HfZrO4 (space group Pc), La on Zr's site next to a vacancy of O, on the O site with 1 Hf + 2 Zr neighbours at a mean 2.11 Å, net spin 1 μB at charge -2 and 0 μB at charge -3; DFT (r2SCAN) (remark: one charge is never the lowest (negative U); the host also self-traps holes; such energies were too low in their lab check); vertical emission energy for recombination of a valence band hole with the defect in charge state -3: 3.63 eV
amorphous indium gallium zinc oxide with an atomic ratio of In:Ga:Zn = 2:3:1, O atom (bonded to 1 In, 1 Ga and 1 Zn; 3.49 Å from the defect) at an O vacancy holding two H (charge 0; as two H on metals; the missing O was bonded to 1 In and 2 Ga; nearest metals Ga at 2.0 Å, In at 2.1 Å, Ga at 2.5 Å, In at 3.0 Å and Ga at 3.4 Å); DFT (r2SCAN) (remark: such values missed their lab check; a learned potential made the glass); nuclear quadrupole coupling constant C_Q of ¹⁷O: 4.35 MHz; quadrupolar asymmetry parameter ηQ: 0.30
β-Si₃N₄(0001) with 6.0 OH/nm² and 6.0 NH/nm², band of the antisymmetric Hf-Cl stretch of Cl bonded to Hf (2 modes per cell) at the reacting site after the step O-H* + HfCl4 → O-HfCl3* + HCl, 1.5 nm² cell; HSE06-D3(BJ) (remark: not checked against measurements; the product may have lower forms; less sure, as it couples to atoms that were held); infrared intensity per cell for polarization perpendicular to the surface: 15 km/mol
individual Na atom on the (111) surface of Ag; r²SCAN+rVV10; shortest distance to an Ag atom at the transition state of the lowest-barrier hop: 2.90 angstrom; height above the topmost atom of the clean surface at the saddle point of the lowest-barrier hop: 2.45 angstrom; Bader charge at the saddle point for the most favorable hop: 0.82 e; magnitude of the Hirshfeld atomic spin population N↑ − N↓ of the adatom at the easiest hop's saddle point: 0.00 μ_B